Simulation summary

We ran PBEsol on Sc₃GaAlN₅ (#8) and found that its V/N is 10.3 Å³/atom. When Zn₄Te₃S (#215) is calculated with PBEsol, the frequency of the highest optical mode at Γ in the computed cell is 261.0 cm^-1 and the energy of mixing ΔE_mix (reference states: ZnTe and ZnS, both in space group F4̄3m) is 42.97 meV atom⁻¹. We ran PBEsol on In₄Te₃ (101̄1) (#166) (3.7 Å thick film) (remark: doubtful) and found that its mean density of states in a window of roughly ±0.2 eV centred on E_F is 0.470 states/eV per atom. We ran PBEsol on Al₄As₃Bi (#156) and found that its cell length a is 4.118 Å and its c is 13.59 Å. We ran PET-MAD-S 1.6 (machine-learned potential) on HfMoAs4 (Cm) and found that its E_f is -0.50 eV/atom. When Pb₂ZrTiO₆ (#107) is calculated with r2SCAN, the frequency of the highest optical mode at Γ in the computed cell is 809.2 cm^-1. We ran PET-OMat-S (machine-learned potential) on a neutral N antisite on the C site (N_{C}) in TiVCN (#123) (supercell size: 32 atoms, reference: pure elements) and found that its formation energy is -1.39 eV. When Y2Sc3InN6 (C2/m) is calculated with PET-OMat-S (machine-learned potential), the arithmetic mean of the Voigt and Reuss shear moduli is 114.2 GPa, the E_Hill is 280.2 GPa, the Poisson's ratio ν_H in the Hill approximation is 0.228, the polycrystalline P-wave velocity is 7.662 km s⁻¹, the isotropic aggregate V_S is 4.551 km s⁻¹ and the elastic Debye temperature θ_D is 640.6 K.